monoclinic CsRbH$_{2}$Br$_{3}$Cl (space group C2, #5) was studied in r²SCAN50, where its energy of mixing from CsRbH2Cl4 and CsRbH2Br4 in the I422 structure equals -8.282 meV/atom.